First-principles data

Compound & Symmetry & System & Functional & Remark & Result \\
\hline
CrB-type YSi & Cmcm & +1.5% biaxial strain in the (100) plane & MACE-MPA-0 (machine-learned potential) & - & lowest optical-branch frequency at the BZ center (negative for an imaginary mode) 130.1 cm⁻¹ \\
orthorhombic IrCu$_{2}$ & Immm & - & r²SCAN & - & computed band gap 0.0 eV \\
CsScCdF6 & P312 & - & r²SCAN & without LO-TO splitting & ω$_{max}$(Γ) 481 cm⁻¹ \\
rhombohedral Hg$_{3}$Zn$_{2}$Te$_{5}$ & R3m & - & r²SCAN & - & cell volume per atom 33 Å³/atom \\